Simulation summary

Li(110) on TaN-ended Ta2N(−12−11) (ε-Fe2N structure); r2SCAN+rVV10; work of separation 2.23 J/m²; work of adhesion (at most twice the metal's surface energy) 1.10 J/m²; contact angle 0 degrees; spacing 2.13 Å
ErSi/BP (110) Schottky junction; r2SCAN meta-GGA; interface energy 0.02 J/m²